Calculated properties

Sc2O2(SeO3) (P21/c, monoclinic), (100) surface, outermost layer O, subsurface Se
functional: DFT (r2SCAN)
perpendicular relaxation of the outermost oxygen atoms away from the slab's central plane: -0.70 angstrom

sodium gallium sulfide (Na3GaS3) (P21/c, monoclinic), (001) surface, outermost layer S, subsurface Na
functional: DFT (r2SCAN)
perpendicular relaxation of the outermost sulfur atoms away from the slab's central plane: -0.09 angstrom

α-VO(SO4) (P4/n), (001) surface, ending in O over 4 O
functional: r2SCAN+U+rVV10
perpendicular relaxation of the outermost oxygen atoms away from the slab's central plane: 0.06 angstrom

Ni3Sn4 (R-3m), (0001) surface, ending in Sn over Ni
functional: DFT (r2SCAN)
perpendicular relaxation of the outermost tin atoms away from the slab's central plane: -0.13 angstrom